Formula	Space group	System	Theory	Remark	Result
ordered In0.5Al0.5N	#156	constrained to the ScAlN2 lattice	DFT-PBE	-	elastic tensor component C33 307.1 GPa; elastic tensor component C44 57.74 GPa; Poisson's ratio (Hill) 0.343; polycrystalline longitudinal elastic wave velocity vl 7.048 km s⁻¹; polycrystalline transverse sound velocity 3.448 km s⁻¹; Debye temperature ΘD from the average sound velocity 495.9 K
Ru11Rh	#38	+2.4% biaxial strain parallel to (010)	GFN1-xTB (tight binding)	-	strain energy per atom 21.57 meV atom⁻¹; mean in-plane normal stress in the tension-positive convention 9.592 GPa
D023 zirconium trialuminide	#139	-	WC	-	density of states within about 0.2 eV of the Fermi energy 0.266 states/eV per atom
ThDy	#221	-	LDA+SOC	not the ground state	density of states within about 0.2 eV of the Fermi energy 5.587 states/eV per atom; mean carrier speed at the Fermi energy 0.985 10⁵ m/s; maximum site-projected spin moment 4.532 μ_B